First-principles data

## Hf₄Ni intermetallic (Ibam, No. 72)
PBEsol results
heat of formation: -0.14 eV per atom

## TaNi₂ intermetallic (Fd3̄m, No. 227)
WC results
remark: doubtful: it includes the strain energy of another functional's geometry
heat of formation: -0.26 eV per atom